1. SrMg2N2 (P-3m1), -0.8% biaxial strain in the (0001) plane: GGA-PBE (remark: doubtful: the cell isn't fully relaxed) hole effective mass (harmonic mean over directions) 0.459 m_0, average in-plane stress (σ$_{xx}$ + σ$_{yy}$)/2 (tensile > 0) -1.646 GPa
2. InAlP2 (P3m1), -3% biaxial strain in the (0001) plane: GGA-PBEsol hole effective mass (harmonic mean over directions) 0.295 m_0, arithmetic mean of the Voigt and Reuss shear moduli 36.93 GPa, Hill Young's modulus E$_H$ 97.44 GPa, elastic tensor component C$_{11}$ 144.3 GPa, elastic tensor component C$_{12}$ 68.34 GPa
3. CaAl2Si2-type BaMg2As2 (P-3m1): GGA-PBEsol hole effective mass (harmonic mean over directions) 0.256 m_0
4. GaP: RPBE hole effective mass (harmonic mean over directions) 0.189 m_0; vs lab value: hole mass = 0.6 m_e (single value)
5. tetragonal LiInO$_2$ (I4$_1$/amd), under biaxial strain of +2% in the (001) plane: GGA-PBEsol (remark: doubtful) hole effective mass (harmonic mean over directions) 1.355 m_0
6. rhombohedral ordered RbO$_3$I$_{0.5}$Br$_{0.5}$ (R3m): LDA hole effective mass (harmonic mean over directions) 1.008 m_0, arithmetic mean of the Voigt and Reuss shear moduli 22.56 GPa, Hill Young's modulus E$_H$ 55.70 GPa, elastic tensor component C$_{11}$ 68.90 GPa, elastic tensor component C$_{12}$ 20.83 GPa, elastic tensor component C$_{13}$ 21.59 GPa
7. cubic Li$_3$Sb, under biaxial strain of -1.6% in the (001) plane: PBEsol+D3(BJ) hole effective mass (harmonic mean over directions) 0.258 m_0, strain energy 1.613 meV/atom, average in-plane stress (σ$_{xx}$ + σ$_{yy}$)/2 (tensile > 0) -0.991 GPa
8. cubic ordered Li$_2$Se$_{0.75}$S$_{0.25}$ (Pm$\bar{3}$m): GGA-PBEsol hole effective mass (harmonic mean over directions) 0.587 m_0, arithmetic mean of the Voigt and Reuss shear moduli 28.46 GPa, Hill Young's modulus E$_H$ 67.93 GPa, frequency of the highest optical mode at Γ in the computed cell 480.1 1/cm, alloy formation enthalpy from the Fm$\bar{3}$m parent compounds Li$_2$S and Li$_2$Se 4.532 meV/atom, Voigt-Reuss-Hill Poisson ratio ν$_{VRH}$ 0.194
9. Na4H3I (Pm-3m): GGA-PBE hole effective mass (harmonic mean over directions) 1.392 m_0, arithmetic mean of the Voigt and Reuss shear moduli 11.70 GPa, Hill Young's modulus E$_H$ 28.75 GPa, frequency of the highest optical mode at Γ in the computed cell 509.9 1/cm, Voigt-Reuss-Hill Poisson ratio ν$_{VRH}$ 0.229, polycrystalline longitudinal elastic wave velocity v$_l$ 4.083 km/s
10. rhombohedral AlBNAs (R3m): LDA (remark: doubtful: the gap is so narrow that the bands may be inverted) hole effective mass (harmonic mean over directions) 0.315 m_0
11. rhombohedral CaGeN$_2$ (R$\bar{3}$m): GLLB-SC hole effective mass (harmonic mean over directions) 0.912 m_0
12. α-GeTe (R3m): GGA-PBE hole effective mass (harmonic mean over directions) 0.231 m_0; vs lab value: hole mass = 0.3 m_e (2e+20 carriers per cm³, density-of-states)
13. ZnSe: mBJ hole effective mass (harmonic mean over directions) 0.399 m_0; vs lab value: hole mass = 0.6 m_e (zincblende)
14. cubic K3Bi (Fm-3m), at 1.5 GPa: r²SCAN (remark: doubtful) hole effective mass (harmonic mean over directions) 0.464 m_0
15. AlB2N2P (I-4m2), -3.6% uniaxial strain along [100], other dimensions held: GGA-PBEsol hole effective mass (harmonic mean over directions) 0.311 m_0, strain energy 19.06 meV/atom, σ$_{uniaxial}$ (tensile > 0) -18.74 GPa
16. trigonal YAlN$_2$ (P3m1): LDA hole effective mass (harmonic mean over directions) 1.869 m_0
17. tetragonal ordered Ga$_{0.75}$Al$_{0.25}$P (I$\bar{4}$2m), fixed Ga$_3$AlAs$_4$ cell: GGA-PBEsol hole effective mass (harmonic mean over directions) 0.183 m_0
18. MgZnO2 (P4/mmm), +3% shear strain between [001] and [100]: AM05+U (remark: doubtful) hole effective mass (harmonic mean over directions) 0.800 m_0
19. GaAs, +1.5% shear, axes [110] and [001]: GGA-PBEsol hole effective mass (harmonic mean over directions) 0.059 m_0, strain energy 0.846 meV/atom, shearing stress (τ) 0.797 GPa; vs lab value: unstrained GaAs (zincblende, F-43m): hole mass = 0.45 m_e
20. hexagonal NaInO$_2$ (P6$_3$/mmc), fixed CuInO$_2$ cell: r²SCAN (remark: doubtful) hole effective mass (harmonic mean over directions) 2.065 m_0
21. orthorhombic ordered Sn$_{0.25}$Si$_{0.75}$O$_2$ (Immm): r²SCAN hole effective mass (harmonic mean over directions) 1.341 m_0
22. zinc-blende InP (F-43m): LDA hole effective mass (harmonic mean over directions) 0.110 m_0; vs lab value: hole mass = 0.64 m_e
23. antifluorite Rb2Se (Fm-3m), at 0.5 GPa: GGA-PBEsol (remark: doubtful) hole effective mass (harmonic mean over directions) 2.253 m_0
24. rhombohedral CaCN$_2$ (R$\bar{3}$m), (0001)-plane biaxial strain: +1.6%, cell clamped out of plane: GGA-PBEsol hole effective mass (harmonic mean over directions) 0.846 m_0, strain energy 2.744 meV/atom, average in-plane stress (σ$_{xx}$ + σ$_{yy}$)/2 (tensile > 0) 2.104 GPa